formula & space group & case & functional & remark & result \\
\hline
amorphous 1:2:1 indium-gallium-zinc oxide & - & Ga atom (bonded to 4 O; 3.87 Å from the defect) at an O vacancy holding one H (charge +1; as H on metal; the missing O was bonded to 1 In, 1 Ga and 1 Zn; nearest metals Ga at 1.8 Å, Zn at 2.3 Å, In at 2.6 Å, Ga at 3.2 Å and Zn at 3.3 Å) & r²SCAN & not checked against measurements; a learned potential made the glass; without the cell's charged background, about 0.2 eV higher per unit of positive charge; with the core hole its sign may differ & initial-state Ga 1s binding energy relative to the average for gallium in the defect-free film -0.14 eV; initial-state Ga 1s core-level binding energy shift relative to the same atom in the defect-free structure 0.03 eV \\
zinc-blende gallium monoarsenide & F-43m & nearest-neighbor O_{As}–Ga_{As} pair, defect charge of +1 & r²SCAN & such values missed their lab check, which had only other elements; the ground state's spin is unsure; one k-point can split like atoms by about 0.3 eV & initial-state Ga 2p core-level binding energy shift relative to the pristine crystal for an atom 3.8 Å from the defect center 0.56 eV; initial-state Ga 2p core-level binding energy shift relative to the pristine crystal for an atom 4.3 Å from the defect center 0.30 eV \\
HI on CO-precovered Ru(0001) (9.8 CO/nm²) & - & surface cell area 1.02 nm² & rev-vdW-DF2 & this method missed its lab check on clean surfaces & adsorption energy E_ads (negative = bound) -0.63 eV \\
4H-SiC & P63mc & Y on C's site, 4H polytype, quasi-cubic (k) C site, charge +2, 1 unpaired electron, Y relaxed off the site & r2SCAN + T-matrix & not checked against measurements; the defect's scattering is probably a little low; a charged defect's resonance can depend on the cell's size; leaves out scattering by the defect's spin or reorientation & lowest phonon resonance frequency (sharp or broad resonance) in the scattering phase shifts 2.8 THz \\
polar orthorhombic (Pca21) HfO2 with Sc on 12.5% of the cation sites and compensating vacancies on 3.12% of the O sites & - & (111) film at 0% biaxial strain, one quasi-random Hf28Sc4O62 cell, uniform polarization reversal with oxygen crossing the cation planes, through Pbcm & GGA-PBEsol & the same calculation in r2SCAN+rVV10 missed its lab check; real films switch at far lower fields & intrinsic coercive field from the maximum slope of the switching path, forward 15.6 MV/cm; intrinsic coercive field from the maximum slope of the switching path, backward 16.0 MV/cm \\
gaseous SeCl3 & - & name: selenium trichloride & G0W0@ωB97X-D3(BJ)//ωB97X-D3(BJ) & not checked against measurements & negative of the energy of occupied level 1 relative to vacuum, counted from the highest, degenerate levels grouped 9.6 eV; negative of the energy of occupied level 2 relative to vacuum, counted from the highest, degenerate levels grouped 10.9 eV; negative of the energy of occupied level 3 relative to vacuum, counted from the highest, degenerate levels grouped 11.2 eV; negative of the energy of occupied level 4 relative to vacuum, counted from the highest, degenerate levels grouped 11.6 eV; negative of the energy of occupied level 5 relative to vacuum, counted from the highest, degenerate levels grouped 11.9 eV; negative of the energy of occupied level 6 relative to vacuum, counted from the highest, degenerate levels grouped 12.1 eV \\
clean cubic TaN(100) in a distorted geometry & - & surface Ta atom (bonded to 5 N, and to N of the adsorbate; 0.6 Å below the adsorbate-free surface's top heavy atom; one of 2 alike) beside intact adsorbed SiH(NMe2)3, at a coverage of 0.65/nm² & RPBE ΔSCF on r2SCAN+rVV10 geometries & its lab check passed, but had no case like this; the thin slab distorts; the surface is metastable, as it has a lower form; the slab is probably too thin, so it may be 0.4 eV off; its calibration, in a metal, may not carry over & binding energy of the Ta 4f7/2 photoemission line (zero at the Fermi level, calibrated using one measured line) 23.66 eV \\
hydroxylated monoclinic ZrO2(-111), with 4.5 bridging OH per nm² & - & C atom (bonded to 3 H and C; one of 2 alike) of intact adsorbed Hf(MeCp)2Me(OMe), coverage 0.75 per nm² & HSE06 ΔSCF on r2SCAN+rVV10 geometries & its lab check passed, but had no case like this & C 1s core-level binding energy (CLBE, from the surface's pre-adsorption vacuum level, aligned to one measured peak) 289.81 eV \\
rutile titanium(IV) oxide & P4_2/mnm & nearest-neighbor F_{O}–Al_{Ti} pair, charge -1, spin 1/2, about C1 symmetry, nucleus: Ti with 6 O at 1.98 to 2.04 Å, with the most spin & HSE & not checked against measurements & ⁴⁷Ti quadrupolar coupling constant 33.8 MHz; asymmetry parameter η 0.01 \\
a bilayer of α-In2Se3-type In2Te3 (fourfold side up) on α-In2Se3-type In2Te3 (fourfold side down) with its upper layer shifted 5/6 of the cell's long diagonal from AbBcA AbCcA stacking & - & sites lettered from the bottom, anions in capitals, AbBcA BcAaB is at 1/3 & r2SCAN+rVV10 & not checked against measurements; a layer's own planes slip at some shifts, so it may keep its form only by symmetry & relative energy with respect to AbBcA BcAaB stacking 77.76 meV per unit cell; interlayer separation measured between the facing planes of atoms 3.636 Å \\
amorphous HfO2 with 6.7 OH groups/nm² & - & N atom (in C8H24N4Ta; bonded to 2 C and Ta, and to Hf of the surface) of the adsorbed product of the step O-H* + Ta(NMe2)5 → O-Ta(NMe2)4* + HNMe2, at a coverage of 0.84/nm² & PBEsol ΔSCF on r2SCAN+rVV10 geometries & not checked against measurements; one small patch, and a learned potential made the glass; the product may have lower forms & core-level N 1s binding-energy shift relative to N bonded to 2 C and Ta in gaseous Ta(NMe2)5, a mean over 5 such atoms -0.07 eV \\
amorphous In-Ga-Zn oxide (In:Ga:Zn = 5:1:6) & - & O atom (bonded to 1 In and 3 Zn; 3.86 Å from the defect) at an O vacancy with one H 2.7 Å away (charge -1; as H on metal; the missing O was bonded to 1 In and 3 Zn; the metals nearest to the vacant site are Zn at 1.6 Å, Zn at 1.8 Å, In at 2.0 Å, Zn at 2.2 Å and Zn at 3.1 Å) & r²SCAN & such values missed their lab check; a learned potential made the glass; it may ionize in a larger cell; metals trap two of the electrons, and in HSE06 such forms are almost never as stable as charge +1 & C_Q(¹⁷O) 1.58 MHz; electric field gradient asymmetry parameter 0.26 \\
aqueous cleavage of the Si-Si bond of Si(OH)-Si across the dimer of a nine-atom cage cut from Si(100) and capped with H (a cluster model of silicon) by F⁻ & - & extra explicit waters: 3, etchant: 1 M, mechanism: associative & r2SCAN-D4/SMD//B3LYP-D4 & this method missed its lab check; the change with temperature is unreliable & common logarithm of the transition-state theory (TST) rate per bond per second in 1 molar etchant at 80 °C 5.8 \\
rock salt Al0.67Sc0.33N with P on 2.08% of the anion sites & - & zero external stress, random alloy modelled by one Al32Sc16PN47 SQS & r2SCAN+rVV10 & - & average volume per cation 19.04 Å³ \\
bond-breaking step MoF6* → MoF5* + fluorine adatom on molybdenum (321) with a preadsorbed NH density of 10.8 nm⁻² & - & surface cell area 1.11 nm² & rev-vdW-DF2 & this method missed its lab check on clean surfaces' barriers; the layer rearranges into a higher form than its reference, and a lower one may exist; further bonds break past the saddle & Ea from the adsorbed reactant 1.06 eV; transition-state energy relative to the gas-phase reactant -1.45 eV \\
the reaction CH3* → CH2* + H* on Al/Cu-terminated θ-CuAl2(101) & - & - & harmonic transition-state theory on RPBE//rev-vdW-DF2 & - & base-10 logarithm of the forward reaction rate constant in s⁻¹ at 200 °C -2.1; base-10 logarithm of the forward reaction rate constant in s⁻¹ at 300 °C 0.4; base-10 logarithm of the forward reaction rate constant in s⁻¹ at 400 °C 2.2; log10 of the reverse rate coefficient in s⁻¹ per surface site at 300 °C, for unit coverages of the reacting species 6.7 \\
Sn on Si's site near the interface of SiO2 on Si0.75Ge0.25(001) strained to Si & - & 1.1 Å from interface 1 in a-SiO2, coordinated by 4 O & TASK & one site in one model; the same calculation in HSE06 missed its lab check & effective electron correlation energy, U_eff, of the defect in charge state -1 -1.09 eV \\
N3≡Ga• dangling bond near the Al2O3/Al0.25Ga0.75N(0001) interface & - & 0.9 Å into the Al0.25Ga0.75N from interface 1, the Ga face, (0001), of Al0.25Ga0.75N against Al2O3, total charge 0, reaction: Ga-H → bare Ga + H on a nearby anion & HSE & one path at one site in one model; not checked against measurements & ETS − EIS 2.48 eV; reverse reaction barrier 0.77 eV; reaction energy (negative = exothermic) 1.71 eV \\
amorphous In-Ga-Zn oxide (In:Ga:Zn = 2:1:2) & - & O atom (bonded to 2 In, 1 Ga and 1 Zn; 2.91 Å from the defect) at an O vacancy (charge 0; the missing O was bonded to 1 In, 1 Ga and 1 Zn; nearest metals Ga at 1.6 Å, In at 1.6 Å, Zn at 2.0 Å, In at 3.3 Å and Zn at 3.4 Å) & HSE06 on r2SCAN geometries & such values missed their lab check; a learned potential made the glass & C_Q(¹⁷O) 2.34 MHz \\
diamond(100)-(2×1), with one H on each dimer atom, after replacing 1.0 H per nm² by Br & - & reaction H(surface) + 1/2 Br2(g) → Br(surface) + 1/2 H2(g), 1.01 nm² surface cell & rev-vdW-DF2//r2SCAN+rVV10 & r2SCAN+rVV10 missed its lab check on metals & mean energy of reaction for building up this coverage from zero 0.04 eV \\
wet hydrolysis step breaking the Si–C bond of SiF3–CH2NH2, a low-k film cluster model with or without prior plasma exposure & - & associative pathway in pure water, 3 extra explicit H2O & LC-ωPBE-D3(BJ)/SMD//B3LYP-D4 & this method missed its lab check & reactant-complex free energy at 25 °C, referenced to the free reactants 19.7 kJ/mol; ΔG at 25 °C from the separated reactants to the first transition state (Si–O bond formation with hydrogen transfer) 27.7 kJ/mol; free energy of intermediate 1 (adduct) at 25 °C with respect to the separated reactants -59.6 kJ/mol; Gibbs free energy of TS2 (Si–O bond formation) relative to the separated reactants at 25 °C -22.2 kJ/mol; ΔG of the second intermediate vs. separated reactants (adduct, 25 °C) -23.4 kJ/mol; relative free energy of the third TS with respect to the separated reactants, Si-C scission and H transfer at 25 °C 78.1 kJ/mol \\
columbium & Im-3m & migration of the Cl interstitial, Cl2 pressure of 1 bar, dilute limit assumed, compound phases excluded & r2SCAN + harmonic transition-state theory & not checked against measurements & log₁₀ of the permeability Φ (atoms m⁻¹ s⁻¹) at 100 °C -6.0; log₁₀ of the permeability Φ (atoms m⁻¹ s⁻¹) at 400 °C 4.5; log₁₀ of the permeability Φ (atoms m⁻¹ s⁻¹) at 800 °C 9.4 \\
argutite (germanium(IV) oxide) & - & point defect Ru_{Ge}, charge +1, spin 3/2, about D2h symmetry, nucleus: Ru with 6 O at 1.91 to 1.94 Å, part of the defect and with the most spin & PBEsol on HSE06 geometries & not a gapped ground state in this method & Voronoi spin population of the atom 1.810 electrons \\
hafnium zirconate & Pc & nearest-neighbor Ti_{Hf}–N_{O} pair, polar orthorhombic phase, Hf and Zr in alternate (001) planes, charge +1, at a 3-fold site of O, C1 symmetry, local vibrational mode: the only one, mainly a stretch of O-N & r²SCAN & its lab check passed, but had no case like this; may lie within the host's longitudinal optical band & change in harmonic vibrational frequency on ¹⁵N labelling of the ¹⁴N atom of the defect -14.0 1/cm; change in harmonic vibrational frequency on ¹⁸O labelling of one ¹⁶O lying 1.50 Å from the N of the defect -15.6 1/cm \\
clean Pt(111) & - & Pt atom (in C9H15Pt; bonded to 8 C) of the adsorbed product of the step Pt(MeCp)Me3 → C9H15Pt* + H* (Pt(MeCp)Me3 dissociates at a C-H bond of the ring's methyl), at a coverage of 0.94/nm² & r2SCAN ΔSCF on r2SCAN+rVV10 geometries & its lab check passed, but had no case like this; the program warned about the relaxation's electronic state; the product may have lower forms; less sure for a transition metal in a compound & initial-state Pt 4f7/2 chemical shift referenced to the substrate signal 0.99 eV \\
amorphous In-Ga-O with In:Ga = 1:2 & - & O atom (neighbours Ga at 1.81 Å (which has 4 O), In at 2.05 Å (5 O), In at 2.22 Å (7 O)), pristine, quenched model 6, 1 eV broadening, energies calibrated against the measured ZnO peak & r2SCAN with half a core hole & such values missed their lab check; a learned potential made the glass & O K-edge absorption onset at a cross section of 0.25 Mb 531.52 eV; intensity-weighted mean energy of the O K-edge absorption (528–548 eV) 539.01 eV; position of the 1st of 4 absorption peaks at the O K edge 533.6 eV; energy of the 2nd of 4 peaks in the O K-edge XANES 535.7 eV; O K-edge XANES peak position (peak 3 of 4) 539.7 eV; E_peak (O K-edge XAS, peak 4 of 4) 546.6 eV \\
amorphous InGaZnO4 generated with a cooling rate of 3 K/ps & - & O atom (bonded to 2 Ga and 2 Zn; 3.10 Å from the defect) at an O vacancy (charge 0; the missing O was bonded to 2 In and 1 Ga; nearest metals In at 1.4 Å, In at 2.3 Å, Ga at 2.4 Å, In at 3.1 Å and Zn at 3.2 Å) & r²SCAN & such values missed their lab check; a learned potential made the glass & C_Q(¹⁷O) 2.60 MHz; electric field gradient asymmetry parameter 0.48 \\
near-interface Si dangling bond with two O and one Si back-bonds at SiO2 on Si(110) & - & 1.4 Å into the amorphous SiO2 from interface 1, total charge 0, reaction: Si-F + H2O → Si-OH + HF & HSE06 + transition-state theory with a kT/h prefactor & one path at one site in one model; a route with other bond changes is lower; the products have a lower arrangement; not checked against measurements & log10(k_reverse [s⁻¹]) at 125 °C, incl. ZPE 4.5; log10(k_reverse [s⁻¹]) at 400 °C, incl. ZPE 8.1 \\
fluorinated Y2O3(111) surface of the bixbyite phase at a F coverage of 3.1 nm⁻² & - & reaction Y(OCH3)* + 2 F* → Y vacancy + YF2(OCH3)(g) at a top Y atom (originally bonded to 3 O and 3 F), 1.94 nm² surface cell & HSE06-D3(BJ)//r2SCAN+rVV10 & not checked against measurements & energy to desorb the etch product 8.60 eV \\
bare Ir(111) & - & band of the C-H stretch of CH bonded to two C, Ir and Ru (one mode per cell) at the reacting site after the step Ru(EtCp)2 → C14H17Ru* + H* (Ru(EtCp)2 dissociates at a C-H bond of an ethyl's CH3), 1.0 nm² cell & r2SCAN+rVV10 & such values missed their lab check in r2SCAN+rVV10; the product may have lower forms & harmonic frequency 2562 1/cm; anharmonic wavenumber ν̃_anh (Morse approximation) 2384 1/cm; harmonic wavenumber ν̃ of the deuterated analogue (D instead of H) 1889 1/cm \\
borosilicate glass with four B to 15 Si (modelled as Si30B8O72) & - & reaction Si-O + HCl → Si-Cl + H-O of one molecule with one Si-O bond, at one 1.62 Å bond picked for a low transition state, with the attacked Si bonded to 4 O, and the leaving O to 1 B and 1 Si at an angle of 136° to the bond, with the molecule beside it, before it reacts & r2SCAN+rVV10 & the glass is a bond-switching model & internuclear distance r between the attacked silicon and the leaving oxygen 1.63 Å; Si–Cl distance (attacked atom to the molecule's Cl) 3.50 Å; distance between the attacking molecule's chlorine and the transferring hydrogen 1.29 Å; internuclear distance r from the migrating H to the leaving-group O 1.95 Å \\
V_O defect in the vicinity of the interface between Al2O3 and the In-terminated (001) surface of InAs & - & 3.2 Å into the amorphous Al2O3 from interface 2, the lower cation-terminated (001) face of InAs against Al2O3, at a site bonded to 3 Al, Fermi level at the VBM of InAs, against O2 molecules & HSE & one site in one model; a nearby site is lower; a lower state of another sort isn't counted; not checked against measurements & formation energy (q = 0) 6.01 eV \\